Formula & Case & Method & Remark & Result \\
\hline
loss of a C atom from CCHC(C)O* to the Ru(10-15) surface, leaving CCHCO* + C* & - & r2SCAN+rVV10//rev-vdW-DF2 & the same calculation in rev-vdW-DF2 missed its lab check & barrier height from the adsorbed reactant to the transition state 1.30 eV \\
the reaction CCO* → C2* + O* on Mo(321) & - & optB88-vdW//rev-vdW-DF2 & the same calculation in rev-vdW-DF2 missed its lab check & barrier height from the adsorbed reactant to the transition state 0.26 eV \\
reaction Rh(cod)* → Rh(cyclo[CH2CH2CHCHCH2CHCHCH])* + H* on Rh(211) & cod: 1,5-cyclooctadiene & RPBE//rev-vdW-DF2 & - & barrier height from the adsorbed reactant to the transition state 0.69 eV \\
dissociation of adsorbed CNH$_{2}$ into adsorbed CNH and H on Si/Ti-terminated C54 TiSi$_{2}$(131) (a < b < c setting) & - & RPBE//rev-vdW-DF2 & - & barrier height from the adsorbed reactant to the transition state 1.32 eV \\
Ir(acac)(CO)* → Ir(CO)* + acac* on Ir(211) & acac: acetylacetonate & RPBE//rev-vdW-DF2 & the barrier may be too low, as DFT didn't follow the whole path & barrier height from the adsorbed reactant to the transition state 0.07 eV \\
formation of Al(N(CH$_{3}$)$_{2}$)Cl* and N(CH$_{3}$)$_{2}$* from Al(N(CH$_{3}$)$_{2}$)2Cl* on the Al$_{3}$Ta(110) slab terminated by Al atoms & - & optB88-vdW//rev-vdW-DF2 & the same calculation in rev-vdW-DF2 missed its lab check & barrier height from the adsorbed reactant to the transition state 0.99 eV; transition-state energy relative to the gas-phase reactant -2.14 eV \\
fragmentation of adsorbed CH$_{3}$CC into CH$_{3}$ and C2 adspecies on Al-terminated RuAl(100) & - & rev-vdW-DF2 & this method missed its lab check & barrier height from the adsorbed reactant to the transition state 1.11 eV \\
SiI$_{3}$OCH(CH$_{2}$N(CH$_{3}$)$_{2}$)(CH$_{3}$)(ad) → dmap(ad) + SiI$_{3}$(ad) on the Ni/Si termination of NiSi(111) & dmap: 1-dimethylamino-2-propoxide & optB88-vdW//rev-vdW-DF2 & the same calculation in rev-vdW-DF2 missed its lab check; a lower path, on which other bonds change too, may exist; it probably has a faster way to split; only an estimate, as no saddle converged & barrier height from the adsorbed reactant to the transition state 1.13 eV; transition-state energy relative to the gas-phase reactant -0.80 eV \\
Al(C$_{2}$H$_{5}$)$_{2}$* → Al(C$_{2}$H$_{5}$)* + C$_{2}$H$_{5}$* on Al/Co-terminated CoAl(110) & - & optB88-vdW//rev-vdW-DF2 & the same calculation in rev-vdW-DF2 missed its lab check & barrier height from the adsorbed reactant to the transition state 0.02 eV \\
the reaction CCCC* → CCC* + C* on Si-terminated Mo3Si(110) & - & optB88-vdW//rev-vdW-DF2 & the same calculation in rev-vdW-DF2 missed its lab check & barrier height from the adsorbed reactant to the transition state 1.87 eV \\
surface reaction SiHN(CH$_{3}$)$_{2}$(ad) → N(CH$_{3}$)$_{2}$(ad) + SiH(ad) on Si-terminated MoSi$_{2}$(10-11) (hexagonal phase) & - & optB88-vdW//rev-vdW-DF2 & the same calculation in rev-vdW-DF2 missed its lab check & barrier height from the adsorbed reactant to the transition state 0.53 eV \\